Simulation summary

When the (111) facet of Pd5Si2 [C2/c, #15] is calculated with RPBE, the RPBE adsorption energy of H is -0.17 eV. We ran RPBE on the (001) facet of LiYSi [P4/nmm, #129] (slab: large) and found that its RPBE adsorption energy of H is 0.03 eV, its RPBE Ead(CO) is -0.79 eV and its ΔE(*H) − ΔE(*CO) (GGA-RPBE) is 0.81 eV. We ran RPBE on Na2Ni3Ge5 [Ibam] (remark: relaxed again to a volume 9% larger than its try's) and found that its RPBE adsorption energy of H is 0.03 eV, its RPBE Ead(OH) is -0.45 eV and its ΔE(*H) − ΔE(*OH) (GGA-RPBE) is 0.48 eV. We ran RPBE on the (113) facet of IrPt8Zn2Al [P4/mmm, #123] and found that its RPBE adsorption energy of H is -0.42 eV, its RPBE Ead(OH) is 0.08 eV and its ΔE(*H) − ΔE(*OH) (GGA-RPBE) is -0.50 eV. We ran RPBE on the (111) surface of CoSe2 [Pbcn] (slab: large) and found that its RPBE adsorption energy of H is -0.04 eV. We ran RPBE on the (20-3) facet of La4Cu2Te3 [C2/m, #12] and found that its RPBE adsorption energy of H is -0.63 eV. We ran RPBE on the (001) facet of NbPd3Te [Amm2, #38] and found that its RPBE adsorption energy of H is -0.07 eV. When Mg2Pt2SbTe [P-4m2, #115] is calculated with RPBE, the RPBE adsorption energy of H is -0.23 eV. We ran RPBE on the (100) facet of double perovskite Sr2NdTaO6 and found that its RPBE adsorption energy of H is 0.76 eV. When the (0001) facet of Ni16Ag3Sn3As7 [R3m, #160] (slab: large) is calculated with RPBE, the RPBE adsorption energy of H is -0.41 eV, the RPBE adsorption energy of Cl is -1.03 eV and the RPBE adsorption energy of H relative to that of Cl is 0.62 eV. When the (201) facet of Pd5Cu2Ga [Pbam, #55] (slab: large) is calculated with RPBE, the RPBE adsorption energy of H is -0.33 eV, the RPBE adsorption energy of S is -0.98 eV and the RPBE adsorption energy of H relative to that of S is 0.66 eV. We ran RPBE on the (010) facet of (NO2)IrF6 [Cmmm, #65] and found that its RPBE adsorption energy of H is -0.68 eV. We ran RPBE on the (111) facet of CaLaCoCuGe2N2 [Pmm2, #25] and found that its RPBE adsorption energy of H is -0.61 eV. When the (001) facet of NiCu16ZnGe6 [Pm, #6] is calculated with RPBE, the RPBE adsorption energy of H is -0.16 eV. When the (001) facet of LuHf2ZrC2N2 [Pmma, #51] (slab: large) is calculated with RPBE, the RPBE adsorption energy of H is 0.51 eV. We ran RPBE on the (101) facet of LiNiCuZnSb2 [I2_12_12_1, #24] (remark: relaxed again to a volume 8% larger than its try's) and found that its RPBE adsorption energy of H is -0.04 eV. We ran RPBE on the (40-1) facet of Ni3In4 [C2/m, #12] (slab: large) and found that its RPBE adsorption energy of H is 0.03 eV. We ran RPBE on the (001) facet of In5Bi3O [I4/mcm, #140] (remark: relaxed again to a c axis 6% longer than its try's) and found that its RPBE adsorption energy of H is -0.07 eV, its RPBE Ead(OH) is 0.10 eV and its ΔE(*H) − ΔE(*OH) (GGA-RPBE) is -0.16 eV. When the (100) facet of cubic perovskite BaNbO3 [Pm-3m, #221] (slab: large) is calculated with RPBE, the RPBE adsorption energy of H is -0.22 eV. When the (311) surface of MnCr2O4 [Fd-3m] is calculated with RPBE, the RPBE adsorption energy of H is -0.63 eV. When the (011) facet of monoclinic molybdenum dioxide is calculated with RPBE, the RPBE adsorption energy of H is -0.63 eV. We ran RPBE on the (001) facet of Ti3Al2Si4 [Amm2, #38] (slab: large) and found that its RPBE adsorption energy of H is -0.14 eV. We ran RPBE on the (001) facet of Ba4RuO5 [Immm, #71] (slab: large) and found that its RPBE adsorption energy of H is -0.05 eV, its RPBE Ead(CO) is -0.85 eV and its ΔE(*H) − ΔE(*CO) (GGA-RPBE) is 0.81 eV. When the (10-116) facet of SrLa2Y5NiBi6S2 [R3m, #160] is calculated with RPBE, the RPBE adsorption energy of H is -0.14 eV.